Calculated properties

formula  space group  theory  result  lab value
Hg$_3$O$_2$Cl  P$\bar{1}$  r2SCAN+D4  magnetization M 0.00 Bohr magnetons per atom  -
strontium bismuth oxide SrBi$_2$O$_4$  C2/m  r2SCAN+rVV10  ρ$_{calc}$ 7.61 g/cm^3; formation energy with respect to competing phases -24 meV/atom; crystal binding energy relative to isolated atoms 4.54 eV/atom  density 7.392 g/cm³ (from XRD lattice parameters)
iron cobalt silicide Fe$_3$Co$_3$Si$_4$  C2/m  r²SCAN  average volume per atom 10.5 A^3/atom  -
B1 CrN  -  r²SCAN  magnetization M 0.00 Bohr magnetons per atom  -
Li$_3$Ir intermetallic  Fm$\bar{3}$m  r²SCAN  ρ$_{calc}$ 6.80 g/cm^3; crystal binding energy relative to isolated atoms 2.89 eV/atom; DOS at the Fermi level 0.16 per eV per atom  -
barium antimonide BaSb$_2$  P2$_1$/m  r2SCAN+rVV10  theoretical bandgap energy 0.00 eV  -
Li5AuI6  P3m1  r2SCAN+rVV10  magnetization M 0.00 Bohr magnetons per atom  -
Ba2ScIrO6  Fm-3m  r²SCAN  maximum local magnetic moment 0.83 Bohr magnetons; magnetisation μ$_{0M}$ 0.17 T; magnitude of the spin polarisation of the Fermi-level density of states 100 %; magnetic energy difference ΔE = E$_{other}$ − E$_{FM}$ (lowest-energy other order) 42 meV per magnetic atom  -